DFT (r2SCAN) gives Pb substituting for Ti in TiAl2 (C2/m) (1 in 18) an electronic DOS in a window of about ±0.4 eV centered on the Fermi energy of 0.466 states/eV per atom. r²SCAN+rVV10 predicts that a (1 1 0)-oriented surface of FeCa4O5 (I4/m, No. 87) (10.4 Å thick) (remark: doubtful: it includes the strain energy of another functional's geometry) has a γ_surf of 1.26 J/m². MS-B86bl gives a (1 1 0)-oriented surface of Ti2In2O7 (C2/m, No. 12) (10.4 Å thick) an electron affinity χ of 3.72 eV. PBEsol+D3(BJ) predicts that GaCsCl3 (P-1, No. 2) has an effective mass of electrons of 0.92 m_e. rVV10 gives a neutral H-site vacancy (V_H) (site 1 of 2) in CaP2O4H4 (C2/c, No. 15) (66-atom host supercell, chemical potentials taken from the elemental phases) a formation enthalpy of 1.45 eV. As measured, Nb2O5 (phase not stated) has an electron mass of 3 m_e (density-of-states). HLE17 gives Nb2O5 (C2/m) (remark: doubtful: a label or description may not fit the structure that was computed) an effective mass of electrons of 0.84 m_e. DFT (r2SCAN) gives Ru2ZrSi2 (I4/mmm, No. 139) a ΔHf of -0.84 eV atom⁻¹. OFR2 predicts that Zn4PS2Cl (I4/mmm, No. 139) has an electronic DOS in a window of about ±0.4 eV centered on the Fermi energy of 0.177 states/eV per atom. optPBE-vdW predicts that a (10-10)-oriented surface of Ga3NiRu2Zr3 (P-62m, No. 189) (18.4 Å thick) (remark: doubtful: it includes the strain energy of another functional's geometry) has a γ_surf of 2.01 J/m². HISS gives Nb4N5 (I4/m, No. 87) an electronic DOS in a window of about ±0.4 eV centered on the Fermi energy of 0.142 states/eV per atom. r²SCAN+D3(BJ)-ATM predicts that a (0 0 1)-oriented surface of Sn2Nb (I4/mmm, No. 139) (9.3 Å thick) has an electronic DOS in a window of about ±0.2 eV centered on the Fermi energy of 0.575 states/eV per atom. PET-MAD-S 1.6 (machine-learned potential) gives a Zn-on-Ga substitution (Zn_Ga) in GaCuAg (P-6m2, No. 187) (1 out of 12) a substitution energy E_sub of -0.09 eV. DFT-LDA predicts that a (11-20)-oriented surface of Cu2AgNi (R3m, No. 160) (7.9 Å thick) (remark: doubtful: it includes the strain energy of another functional's geometry) has a γ_surf of 2.00 J/m². DFT (r2SCAN) predicts that MgC2 (P42/mnm) has a computed largest energy gap near the Fermi level of 2.881 eV and a computed energy of the lowest unoccupied state relative to the highest occupied state of 2.881 eV. hybrid DFT (HSE06) predicts that a (1 0 0)-oriented surface of Ga2PdIrLa (P4/nmm, No. 129) (4.3 Å thick) (remark: doubtful: it includes the strain energy of another functional's geometry) has a γ_surf of 1.04 J/m². mBEEF gives a neutral Pd-on-Ag antisite (Pd_Ag) in Ga2AgPd2Sc (P-3m1, No. 164) (36-atom host supercell, chemical potentials taken from the elemental phases) (remark: doubtful: it includes the strain energy of another functional's geometry) a formation enthalpy of -1.18 eV. DFT (PBEsol) predicts that a (1 0 0)-oriented surface of Cu8Se (I4/mmm, No. 139) (3.9 Å thick) (remark: doubtful) has an electronic DOS in a window of about ±0.2 eV centered on the Fermi energy of 0.365 states/eV per atom. TM gives a film, in (110) orientation, of InCu2Hf (~9 Å thick) a work function Φ of 4.58 eV. DFT (r2SCAN) gives a Zr-on-Mn substitution (Zr_Mn) in GaMnGe (P4/nmm, No. 129) (1 out of 8) a cell length a of 4.054 Å, a c-axis lattice parameter of 6.018 Å, an avg. dopant–NN distance (12 neighbors) of 2.820 Å and a relative change in volume per atom of 3.376 %. MACE-MPA-0 (machine-learned potential) gives a neutral C interstitial in La4Pt (I4/m) (25-atom cell, from the pure elements) a formation enthalpy of -0.25 eV. hybrid DFT (HSE06) predicts that a (11-20)-oriented surface of AuTi4C2Sb (P-6m2, No. 187) (7.8 Å thick) (remark: doubtful: it includes the strain energy of another functional's geometry) has a γ_surf of 1.85 J/m². AM05 predicts that a neutral Ge-site vacancy (V_Ge) (site 1 of 6) in Ge6SiC (P1, No. 1) (32-atom host supercell, chemical potentials taken from the elemental phases) (remark: doubtful: it includes the strain energy of another functional's geometry) has a formation enthalpy of 1.54 eV. hybrid DFT (HSE06) predicts that a neutral As-site vacancy (V_As) in AlB4N4As (I-4m2, No. 119) (simulation box of 50 atoms) has a computed largest energy gap near the Fermi level of 2.127 eV and a computed energy of the lowest unoccupied state relative to the highest occupied state of 0.000 eV. optB88-vdW predicts that a vanadium-on-Hf substitution (10-fold site) in Hf3Te2 (I4/mmm, No. 139) (1 out of 15) (remark: doubtful: it includes the strain energy of another functional's geometry) has a substitution energy E_sub of 0.63 eV.